Simulation summary

With ωB97X-D3(BJ), we obtain for the gas-phase ligand exchange Pt(MeCp)(CH3)3 + SiH2Cl2 → PtH(MeCp)(CH3)2 + SiHCl2CH3 a r_Pt–H (new bond in product 1) of 1.54 Å, a Pt–H Mayer bond order in the first product (new bond) of 0.87, a q_Hirshfeld(Pt) in product 1 of 0.41 e, a length of the new silicon–carbon bond in the second reaction product of 1.85 Å, a Mayer bond order of the new Si-C bond in the second product of 1.15 and a Hirshfeld charge on Si in the second product of 0.36 e.
Calculations on the gas-phase ligand exchange Pt(MeCp)(CH3)3 + BH3 → PtH(MeCp)(CH3)2 + BH2CH3 with ωB97X-D3(BJ) yield a r_Pt–H (new bond in product 1) of 1.54 Å, a Pt–H Mayer bond order in the first product (new bond) of 0.87, a q_Hirshfeld(Pt) in product 1 of 0.41 e, a length of the new boron–carbon bond in the second reaction product of 1.56 Å, a Mayer bond order of the new B-C bond in the second product of 1.16 and a Hirshfeld charge on B in the second product of 0.18 e.
Calculations on gaseous PtH2⁺ (doublet, cation of: platinum dihydride) with ωB97X-D3(BJ) yield a r(Pt-H) (center to ligand) of 1.515 Å and a H-Pt-H bond angle of 81 deg.